Simulation summary

With r²SCAN, we obtain for monoclinic TiZr5N6 in C2/m, no. 12 a volumetric mass density of 6.97 g cm⁻³, a signed distance to the hull of all other phases (positive above) of 44 meV atom⁻¹, a cohesive energy of 7.06 eV per atom and a D(E_F) of 0.36 per eV per atom.

Calculations on triclinic V2AgO6 in P-1, no. 2 with r²SCAN yield a volumetric mass density of 4.86 g cm⁻³, a signed distance to the hull of all other phases (positive above) of 16 meV atom⁻¹ and a cohesive energy of 5.22 eV per atom.

Calculations on orthorhombic ordered AsTe0.5Se2.5 in Cmcm, no. 63 with r2SCAN+D4 yield a volumetric mass density of 4.87 g cm⁻³ and a signed distance to the hull of all other phases (positive above) of 139 meV atom⁻¹.

Calculations on rock-salt ScSb in Fm-3m with r²SCAN yield a volumetric mass density of 5.44 g cm⁻³, a signed distance to the hull of all other phases (positive above) of -209 meV atom⁻¹, a cohesive energy of 4.41 eV per atom and a D(E_F) of 0.14 per eV per atom. As measured, ScSb (Fm-3m) has a cohesive energy of 774 kJ/mol (heats of formation).

With r²SCAN, we obtain for pyrochlore Sn2Bi2O7 in Fd-3m, no. 227 a volumetric mass density of 8.50 g cm⁻³, a signed distance to the hull of all other phases (positive above) of 22 meV atom⁻¹ and a cohesive energy of 4.43 eV per atom.

With r²SCAN, we obtain for orthorhombic NbTiB in Cmcm, no. 63 a volumetric mass density of 6.42 g cm⁻³, a signed distance to the hull of all other phases (positive above) of 74 meV atom⁻¹, a cohesive energy of 6.28 eV per atom and a D(E_F) of 0.88 per eV per atom.

With r2SCAN+rVV10, we obtain for hexagonal ordered InSe0.75S0.25 in P6_3mc, no. 186 a volumetric mass density of 5.27 g cm⁻³, a signed distance to the hull of all other phases (positive above) of 8 meV atom⁻¹ and a cohesive energy of 3.38 eV per atom.

Calculations on LiGe2N3 in Cmc21 with r²SCAN yield a volumetric mass density of 4.86 g cm⁻³, a signed distance to the hull of all other phases (positive above) of -120 meV atom⁻¹ and a cohesive energy of 4.40 eV per atom.

With r²SCAN, we obtain for rhombohedral Cu2Bi3Sb3O14 in R-3m, no. 166 a volumetric mass density of 7.99 g cm⁻³, a signed distance to the hull of all other phases (positive above) of 55 meV atom⁻¹, a cohesive energy of 4.15 eV per atom and a D(E_F) of 0.09 per eV per atom.

With r²SCAN, we obtain for monoclinic YPb2SbO6 in C2/c, no. 15 a volumetric mass density of 8.28 g cm⁻³, a signed distance to the hull of all other phases (positive above) of 12 meV atom⁻¹ and a cohesive energy of 5.00 eV per atom.

With r²SCAN, we obtain for tetragonal ZnLaSbO in P4/nmm, no. 129 a volumetric mass density of 6.62 g cm⁻³, a signed distance to the hull of all other phases (positive above) of -69 meV atom⁻¹ and a cohesive energy of 4.63 eV per atom.

With r2SCAN+rVV10, we obtain for triclinic Zr3Ho4O12 in P-1, no. 2 a volumetric mass density of 7.60 g cm⁻³ and a signed distance to the hull of all other phases (positive above) of -38 meV atom⁻¹.